Computed values

compound  symmetry  case  theory  computed band gap [eV]
Hf4IrAu  P4/mmm  (110) surface, 6.8 Å film  PBEsol  0.00
Ge6InTe8  R-3  -  r2SCAN  0.00
Al2S2Se2Zn  P-42m  -  PBEsol  2.16
Ca2MnBr6  C2/m  -  LDA  1.79
Pt3Sb2  Ibam  -  PBEsol  0.00
MoSSe3W  Pmc2_1  -  TASK  1.31
AsGa2P  -  (010) thin film, thickness ≈ 14 Å, indexed as {11-20} in the underlying hexagonal cell, N substituted for the outermost As  PBEsol  0.28
Nb4Co3IrPb4  P-43m  -  r2SCAN  0.85